{"formula": "Pt2PdCo", "sg": "R3m, No. 160", "xc": "r2SCAN meta-GGA", "volume per atom [Å³/atom]": 14.3}
{"formula": "Al2Fe4TaTi (103) surface", "sg": "P4/mmm, No. 123", "xc": "r2SCAN meta-GGA", "workfunction [eV]": 3.81}
{"formula": "RbAgCuTaS4", "sg": "Ama2", "xc": "r2SCAN meta-GGA", "modulus of elasticity in shear [GPa]": 8, "Young's modulus (Y) [GPa]": 21}
{"formula": "V12Ag11O36", "sg": "C2, No. 5", "case": "Va(O)^{0}", "xc": "r2SCAN meta-GGA", "total magnetic moment change ΔM upon vacancy formation [Bohr magnetons]": 0.75}
{"formula": "Mg2Sc2NaB6", "sg": "P-6m2, No. 187", "xc": "r2SCAN+rVV10", "crystallographic density D_x [g/cm³]": 2.71, "energy relative to competing phases [meV/atom]": 36, "cohesive energy of the solid [eV atom⁻¹]": 5.16, "DOS at E_F [per eV per atom]": 0.28}
{"formula": "W10Cr2N13", "sg": "P4/mbm, No. 127", "xc": "r2SCAN meta-GGA", "volume per atom [Å³/atom]": 11.0}
{"formula": "AlFe3Ti3Sb3", "sg": "Imm2, No. 44", "case": "v(Fe)^{0}", "xc": "r2SCAN meta-GGA", "total magnetic moment change ΔM upon vacancy formation [Bohr magnetons]": 0.00}
{"formula": "NbMoO4", "sg": "Pbcn", "xc": "r2SCAN meta-GGA", "modulus of elasticity in shear [GPa]": 98, "Young's modulus (Y) [GPa]": 259}
{"formula": "Cs3C14", "sg": "R-3, No. 148", "xc": "r2SCAN+rVV10", "magnetization M [Bohr magnetons per atom]": 0.00}
{"formula": "AlPdTe2 (102) surface", "sg": "I-42d, No. 122", "xc": "r2SCAN+rVV10", "workfunction [eV]": 5.19}
{"formula": "Th3GeSi4", "sg": "Amm2", "xc": "r2SCAN meta-GGA", "modulus of elasticity in shear [GPa]": 57, "Young's modulus (Y) [GPa]": 142}
{"formula": "TlAsO2", "sg": "Pbcm, No. 57", "xc": "r2SCAN+rVV10", "volume per atom [Å³/atom]": 18.6}
{"formula": "Pa2Ba2O7", "sg": "Fd-3m, No. 227", "xc": "r2SCANh", "ΔH_f [eV atom⁻¹]": -3.69}
{"formula": "In3AlO6", "sg": "Pnma", "case": "(111) surface", "xc": "r2SCAN meta-GGA", "specific surface energy [J m-2]": 1.29}
{"formula": "CdCl2-type NiI2", "xc": "r2SCAN meta-GGA", "magnetization M [Bohr magnetons per atom]": 0.00}
{"formula": "Zn3Mg17Y3Ca3Li3H", "sg": "R3m, No. 160", "case": "NM calculation", "xc": "r2SCAN meta-GGA", "ΔH_f [eV atom⁻¹]": -0.14}